DFT results

Formula  Space group  Case  Functional  Remark  Result
monoclinic hafnium oxide  P2_1/c  Lu-Li pair (Lu_{Hf}–Li_{i}), charge +1, spin 1/2, about C1 symmetry, nucleus: O with 3 Hf at 2.06 to 2.14 Å, 2.65 Å from the atom with the most spin  r2SCAN on HSE06 geometries  -  ¹⁷O quadrupolar coupling constant C_Q 1.07 MHz; ∫(ρ↑ − ρ↓) dV over the atom's Voronoi cell 0.085 electrons
zircon (ZrSiO4)  -  La-vacancy pair (La_{Zr}–Va_{O}), charge 0, spin 1/2, about Cs symmetry, nucleus: O with 1 Si at 1.63 Å and 2 Zr at 2.13 to 2.34 Å, 3.3 Å from the atom with the most spin, mean of 2 alike  PBEsol on HSE06 geometries  this charge is never the stable one; the sign means little, as η is near 1  ¹⁷O quadrupolar coupling constant C_Q -2.67 MHz
HfSiO4  I41/amd  Mn on Hf's site, charge +2, spin 5/2, about Cs symmetry, nucleus: O with 1 Si at 1.66 Å, 1 Mn at 1.85 Å and 1 Hf at 2.21 Å, 1.85 Å from the atom with the most spin  r2SCAN on HSE06 geometries  the sign means little, as η is near 1  ¹⁷O quadrupolar coupling constant C_Q 5.26 MHz
wurtzite zinc oxide  -  Cu-N pair (Cu_{Zn}–N_{O}), charge +3, spin 1/2, about Cs symmetry, nucleus: O with 1 N at 1.25 Å, 1.25 Å from the atom with the most spin  r2SCAN on HSE06 geometries  may be spin-contaminated  ¹⁷O quadrupolar coupling constant C_Q -7.32 MHz; ∫(ρ↑ − ρ↓) dV over the atom's Voronoi cell 0.333 electrons
monoclinic ZrO2  P21/c  Ti on Zr's site next to a vacancy of O, charge -1, spin 1/2, on the O site with 3 Zr at a mean 2.09 Å, about C1 symmetry, nucleus: O with 3 Zr at 2.12 to 2.26 Å and 1 Ti at 2.18 Å, 2.18 Å from the atom with the most spin  DD-PBE0 on HSE06 geometries  the sign means little, as η is near 1  ¹⁷O quadrupolar coupling constant C_Q 0.75 MHz
alpha-Al2O3  R-3c  Hg on Al's site, charge +1, spin 1, about C3 symmetry, nucleus: O with 3 Al at 1.87 to 2.03 Å and 1 Hg at 2.17 Å, 2.17 Å from the atom with the most spin, mean of 3 alike  r2SCAN on HSE06 geometries  -  ¹⁷O quadrupolar coupling constant C_Q -4.39 MHz; ∫(ρ↑ − ρ↓) dV over the atom's Voronoi cell 0.242 electrons
hexagonal lanthanum oxide  P-3m1  Ti on the La site (Ti_{La}), charge +2, spin 1/2, about Cs symmetry, nucleus: O with 5 La at 2.67 to 2.81 Å and 4 O at 2.96 to 2.97 Å, with the most spin  r2SCAN on HSE06 geometries  -  ¹⁷O quadrupolar coupling constant C_Q -14.4 MHz; ∫(ρ↑ − ρ↓) dV over the atom's Voronoi cell 0.808 electrons
MgO  Fm-3m  N on O's site next to interstitial H, charge -1, spin 1/2, about Cs symmetry, nucleus: O with 1 H at 1.98 Å and 6 Mg at 2.05 to 2.19 Å, 1.98 Å from the atom with the most spin  r2SCAN on HSE06 geometries  this charge is never the stable one  ¹⁷O quadrupolar coupling constant C_Q -0.12 MHz; ∫(ρ↑ − ρ↓) dV over the atom's Voronoi cell 0.091 electrons
HfZrO4  Pc  Y on Zr's site, polar orthorhombic phase, Hf and Zr in alternate (001) planes, charge +1, spin 1, about C1 symmetry, nucleus: O with 2 Zr at 2.07 to 2.15 Å and 1 Hf at 2.16 Å, 2.58 Å from the atom with the most spin  PBEsol on HSE06 geometries  a lower, rearranged state exists; the sign means little, as η is near 1  ¹⁷O quadrupolar coupling constant C_Q 1.14 MHz
alpha-quartz germanium dioxide  -  Hf-Hf pair (Hf_{Ge}–Hf_{Ge}), charge +1, spin 1/2, about C1 symmetry, nucleus: O with 1 Ge at 1.73 Å and 1 Hf at 1.92 Å, 2.68 Å from the atom with the most spin  r2SCAN on HSE06 geometries  a lower, rearranged state exists  ¹⁷O quadrupolar coupling constant C_Q -4.51 MHz; ∫(ρ↑ − ρ↓) dV over the atom's Voronoi cell 0.048 electrons
beta-Ga2O3  C2/m  Os on Ga's site, charge +2, spin 3/2, on the Ga site with 6 O at a mean 2.00 Å, about Cs symmetry, nucleus: O with 2 Ga at 1.89 Å and 1 Os at 1.94 Å, 1.94 Å from the atom with the most spin  r2SCAN on HSE06 geometries  -  ¹⁷O quadrupolar coupling constant C_Q 5.80 MHz; ∫(ρ↑ − ρ↓) dV over the atom's Voronoi cell 0.158 electrons
IGZO (InGaZnO4)  P2/m  Li-Mg pair (Li_{Zn}–Mg_{Zn}), Ga and Zn ordered in rows, charge 0, spin 1/2, about C1 symmetry, nucleus: O with 2 Ga at 1.86 to 2.11 Å and 2 Zn at 2.03 to 2.04 Å, 2.65 Å from the atom with the most spin  r2SCAN on HSE06 geometries  -  ¹⁷O quadrupolar coupling constant C_Q -2.59 MHz; ∫(ρ↑ − ρ↓) dV over the atom's Voronoi cell 0.063 electrons
α-quartz silica  P3_221  Ge-Zr pair (Ge_{Si}–Zr_{Si}), charge -1, spin 1/2, about C1 symmetry, nucleus: O with 1 Ge at 1.80 Å and 1 Zr at 1.92 Å, 1.8 Å from the atom with the most spin  r2SCAN on HSE06 geometries  a lower, rearranged state exists  ¹⁷O quadrupolar coupling constant C_Q -3.45 MHz; ∫(ρ↑ − ρ↓) dV over the atom's Voronoi cell 0.024 electrons
C-type yttrium oxide  -  Al-vacancy pair (Al_{Y}–Va_{O}), charge -1, spin 1/2, on the Y site with 6 O at a mean 2.28 Å, about C1 symmetry, nucleus: O with 1 Al at 1.80 Å and 3 Y at 2.30 to 2.39 Å, 4.39 Å from the atom with the most spin  HSE06  the sign means little, as η is near 1  ¹⁷O quadrupolar coupling constant C_Q -0.87 MHz; η_Q 1
tetragonal strontium titanate  -  Tc on the Ti site (Tc_{Ti}), charge 0, spin 3/2, about C1 symmetry, nucleus: O with 2 Ti at 1.90 to 2.01 Å and 2 Sr at 2.67 to 2.70 Å, 4.3 Å from the atom with the most spin, mean of 4 alike  r2SCAN on HSE06 geometries  some of the distortion may be the host's own  ¹⁷O quadrupolar coupling constant C_Q -0.86 MHz; ∫(ρ↑ − ρ↓) dV over the atom's Voronoi cell 0.005 electrons
rutile tin dioxide  -  Hg on the Sn site (Hg_{Sn}), charge 0, spin 1, about D2h symmetry, nucleus: O with 2 Sn at 2.04 Å and 1 Hg at 2.13 Å, 2.13 Å from the atom with the most spin, mean of 2 alike  r2SCAN on HSE06 geometries  -  ¹⁷O quadrupolar coupling constant C_Q 8.19 MHz; ∫(ρ↑ − ρ↓) dV over the atom's Voronoi cell 0.198 electrons
rutile titanium dioxide  -  Ir on the Ti site (Ir_{Ti}), charge +3, spin 1, about D2h symmetry, nucleus: O with 1 Ir at 1.89 Å and 2 Ti at 2.10 Å, 1.89 Å from the atom with the most spin, mean of 2 alike  r2SCAN on HSE06 geometries  the ground state is unsure  ¹⁷O quadrupolar coupling constant C_Q 3.37 MHz; ∫(ρ↑ − ρ↓) dV over the atom's Voronoi cell -0.041 electrons